Simulation summary

antiparallel bilayer of MoS2 in AbA BaB stacking, sites lettered from the bottom, anions in capitals by optB86b-vdW (remark: not checked against measurements) → VBM relative to the vacuum level above -5.702 eV, CBM energy referenced to the top-surface vacuum level -4.412 eV
5-layer stack of WS2 in AbA BcB CbC BcB CaC stacking, sites lettered from the bottom, anions in capitals by DFT (LDA) (remark: not checked against measurements) → VBM relative to the vacuum level above -5.368 eV, CBM energy referenced to the top-surface vacuum level -4.428 eV
5-layer stack of WSe2 in AbA BaB CbC BcB CbC stacking, sites lettered from the bottom, anions in capitals by rev-vdW-DF2 (remark: not checked against measurements) → VBM relative to the vacuum level above -5.069 eV, CBM energy referenced to the top-surface vacuum level -4.040 eV